Hf2TaNbGe2 (space group P-4m2) by HISS+SOC => calculated band-gap energy 0.00 eV
AgAsO4Zn (space group I-4) by DFT-HSE06 => calculated band-gap energy 2.79 eV